We ran PBEsol ΔSCF on r2SCAN+rVV10 geometries on an F atom (bonded to B, and to Hf of the surface; one of 2 alike) of intact adsorbed BF3 on OH-terminated m-HfO₂(-111) (terminal OH: 2.3 nm⁻², bridging OH: 2.3 nm⁻²) (surface coverage 0.76 nm⁻²) (remark: its lab check passed, but had no case like this) and found that its binding energy E_b of the fluorine 1s level with respect to the vacuum level of the surface without adsorbates (calibrated to one measured line) is 691.55 eV.
When a surface F atom (bonded to Si of the adsorbate; 2.2 Å above the adsorbate-free surface's top heavy atom) beside reacted SiH2 (turned into FH2Si (with F from the slab, on Al)) on fluorinated α-Al2O3(0001), with 15.3 bridging F per nm² (coverage 0.73 per nm²) is calculated with r2SCAN ΔSCF on r2SCAN+rVV10 geometries (remark: its lab check passed, but had no case like this; other products may be lower), the binding energy E_b of the fluorine 1s level with respect to the vacuum level of the surface without adsorbates (calibrated to one measured line) is 691.31 eV.
We ran RPBE ΔSCF on r2SCAN+rVV10 geometries on an F atom (in F3Si; bonded to Si, and to Mo of the surface; one of 2 alike) of reacted SiF4 (split into F3Si (on Mo) and F (on Mo)) on clean Mo(110) (surface coverage 0.89 nm⁻²) (remark: its lab check passed, but had no case like this; other products may be lower) and found that its BE(F 1s) relative to the Fermi edge with single-line experimental calibration is 685.69 eV.
When an F atom (bonded to Hf; one of 4 alike) of intact adsorbed HfF4 on α-cristobalite SiO₂(101) surface with 2.4 OSi(CH3)3 and 2.4 OH groups per nm² (surface coverage 0.61 nm⁻²) is calculated with PBEsol ΔSCF on r2SCAN+rVV10 geometries (remark: its lab check passed, but had no case like this; one of several forms of this termination), the binding energy E_b of the fluorine 1s level with respect to the vacuum level of the surface without adsorbates (calibrated to one measured line) is 690.16 eV.
When a surface F atom (bonded to Si, and to Hf of the adsorbate; level with the adsorbate-free surface's top heavy atom) beside reacted HfCl4 (split into Cl3FHf (with F from the slab, on F) and Cl (on Si)) on Si(111) surface with each outermost Si atom capped by one F atom (surface coverage 0.87 nm⁻²) is calculated with HSE06 ΔSCF on r2SCAN+rVV10 geometries (remark: its lab check passed, but had no case like this; an idealized termination; other products may be lower), the binding energy E_b of the fluorine 1s level with respect to the vacuum level of the surface without adsorbates (calibrated to one measured line) is 692.49 eV.